First-principles data

* Si-I, defect pair of a substitutional S impurity and a substitutional S impurity (S_{Si}–S_{Si}), charge +1, spin 1/2, about D3d symmetry, nucleus: Si with 4 Si at 2.35 to 2.36 Å, 4.51 Å from the atom with the most spin, mean of 6 alike: HSE06 (remark: probably depends on the cell's size; sensitive to the k-mesh; the isotropic part lacks core polarization) smallest-magnitude principal value of the ²⁹Si hyperfine tensor -7.76 MHz, ²⁹Si principal hyperfine coupling constant (intermediate in magnitude) -7.86 MHz, ²⁹Si principal hyperfine coupling constant of largest magnitude -7.98 MHz
* reaction Pt(acac)2(g) + 3 HCHO(g) → Pt(s) + 3 C2H4(g) + 7 CO(g) + 4 H2(g), acac: acetylacetonate: r2SCAN+rVV10//rev-vdW-DF2 (remark: this method missed its lab check, putting depositions too far uphill) E_elec(products) − E_elec(reactants) 7.77 eV, ΔG_rxn (200 °C, each gas at 1 bar) -0.47 eV, ΔG_rxn (300 °C, each gas at 1 bar) -1.92 eV, ΔG_rxn (400 °C, each gas at 1 bar) -3.38 eV
* reaction Ti(CH3)Cp2* → Ti(CH3)(Cp)* + (Cp)* on Si/Ti-terminated C54-TiSi2(131) (axes a < b < c): RPBE//rev-vdW-DF2 (remark: this method puts whole depositions too far uphill; an adsorbate's ring lies on the surface, and has nearly left its metal) reaction energy with each species adsorbed separately -1.60 eV
* *MoOCl4 → *MoOCl3 + *Cl on Mo(321) predosed with silicon to 5.4 atoms nm⁻², surface cell area 1.11 nm²: optB88-vdW//rev-vdW-DF2 (remark: the same calculation in rev-vdW-DF2 missed its lab check on clean surfaces' barriers; it may split as it lands; further bonds break past the saddle) Ea from the adsorbed reactant 0.17 eV